r2SCAN+rVV10 predicts that PtSi2S6 [P-31m] (temperature: 300) has a highest principal lattice thermal conductivity (LTC) at 300 K from an r2SCAN phonon BTE calculation of 38.77 W/mK, a direction-averaged phonon thermal conductivity of the isotopically pure crystal at 300 K from the Boltzmann transport equation with r2SCAN of 27.08 W/mK, a 4-phonon to total scattering rate ratio for heat-carrying modes (phonon BTE, r2SCAN, 300 K) of 2.4 %, a mean free path above which phonons carry half of the heat at 300 K (Boltzmann transport, r²SCAN) of 115.3 nm, a lattice thermal conductivity κa at 300 K from r2SCAN BTE calculations of 38.77 W/mK and a lattice contribution to the thermal conductivity along b at 300 K (Boltzmann transport, r2SCAN meta-GGA) of 38.77 W/mK. r2SCAN+rVV10 gives monoclinic CsTl2LaSeS2 [P2_1/m] a computed Eg^dir of 2.00 eV. r2SCAN gives Cs2RbSrSiS4Br [P21/c] a theoretical density of 3.42 g/cm3, an energy relative to competing phases of 15 meV per atom and a cohesive energy of the solid of 3.85 eV/atom. r2SCAN predicts that orthorhombic GdAgTi2O6 [Cmc2_1] has a B0 of 132 GPa. HSE06+D3 gives orthorhombic GeSbSe [Pnna] a formation energy of -0.12 eV/atom. r2SCAN predicts that LiSbP2S6 [R3] has a formation energy of -0.52 eV/atom. r2SCAN gives orthorhombic Co2CdIn5 [Cccm] a rigidity modulus of 23 GPa and a modulus of elasticity in tension of 61 GPa. r2SCAN gives ZrTiN2 [R-3m] a rigidity modulus of 167 GPa and a modulus of elasticity in tension of 415 GPa.